Calculated properties

Cs4 Fe3 Mn1 O8 (P$\bar{4}$, No. 81) | PBEsol with ACBN0's U's | mean Hubbard parameter U for the p states of the most electronegative anion (ACBN0) 4.5 eV
K1 La1 O6 Re1 Tc1 (C2/m, No. 12) | PBEsol with ACBN0's U's | mean Hubbard parameter U for the p states of the most electronegative anion (ACBN0) 7.1 eV
CuCrO2 (R-3m) | PBEsol with ACBN0's U's | mean Hubbard parameter U for the p states of the most electronegative anion (ACBN0) 5.6 eV